Computed values

We ran r2SCAN with HSE06 band edges on a Fe dopant on a Ga site in GaInN2 (I-42d, #122) (at the chemical potentials of the host's decomposition phases) and found that its charge-state +3 formation energy (EF at the VB maximum) is -0.74 eV, its charge-state +2 formation energy (EF at the VB maximum) is -0.61 eV and its charge-state +1 formation energy (EF at the VB maximum) is -0.20 eV.
We ran DFT-r2SCAN on Au2Ru2La5 (Cmce, #64) and found that its electric field gradient Vzz at Au is 4.70 ×10²¹ V/m² and its ηQ(Au) is 0.68.
When AlIr2Zr2 (Immm, #71) is calculated with DFT-r2SCAN, the electric field gradient Vzz at Ir is 23.7 ×10²¹ V/m² and the ηQ(Ir) is 0.95.
We ran DFT-r2SCAN on Sn2Sr5Sb (I4/mcm, #140) and found that its number of electrons in occupied 5s states per Sn atom is 1.7, its centre of gravity of the occupied Sn 5s states with respect to the top of the valence band is -6.88 eV, its number of electrons in occupied 5p states per Sn atom is 4.1, its centre of gravity of the occupied Sn 5p states with respect to the top of the valence band is -1.40 eV, its number of electrons in occupied 5s states per Sb atom is 1.8 and its centre of gravity of the occupied Sb 5s states with respect to the top of the valence band is -8.87 eV.
When In2Be2HgCl6 (P-1, #2) is calculated with r2SCAN+rVV10, the electric field gradient Vzz at Hg is -7.77 ×10²¹ V/m², the ηQ(Hg) is 0.64, the Hg NQCC (absolute value) is 72.7 MHz and the highest-frequency Hg NQR line is 38.8 MHz.
When Au-197 Mossbauer data on AuAgBaSe2 (Cmme, #67) is calculated with r2SCAN+rVV10, the electric quadrupole splitting at the gold nucleus is -4.09 mm/s, the electric field gradient Vzz at Au is -36.1 ×10²¹ V/m² and the ηQ(Au) is 0.64.
We ran DFT-r2SCAN on Au-197 Mossbauer data on Au2AgSr3 (Cmmm, #65) and found that its electric quadrupole splitting at the gold nucleus is -0.19 mm/s, its electric field gradient Vzz at Au is -1.74 ×10²¹ V/m² and its ηQ(Au) is 0.17.
When Sc4Mg3Fe (P4/mmm) is calculated with r2SCAN with spin–orbit coupling, the m_orb(Fe) for M ∥ c is 0.051 μ_B and the Fe orbital moment for magnetization along the a axis is 0.054 μ_B.
When Pt6RhCo (P4/mmm, #123) is calculated with r2SCAN with spin–orbit coupling, the magnetocrystalline anisotropy constant is 1.24 MJ/m³, the MCA energy is 0.91 meV per magnetic atom, the anisotropy field is 5.9 T, the κ (magnetic hardness) is 2.35 and the upper bound on (BH)_max is 56 kJ/m³.
When SrGeS2 (Pm, #6) is calculated with DFT-r2SCAN, the vibrational contribution to the free energy at 200 K is 8 meV/atom.
When Ir-193 Mossbauer data on PtIr2V3 (P4/mmm, #123) is calculated with DFT-r2SCAN, the electric quadrupole splitting at the iridium nucleus is 1.90 mm/s, the electric field gradient Vzz at Ir is 12.3 ×10²¹ V/m² and the ηQ(Ir) is 0.00.
We ran r2SCAN shifted to the HSE06 gap on CaCu2F9 (P321) and found that its direct absorption onset at α = 10 μm⁻¹ is 0.96 eV.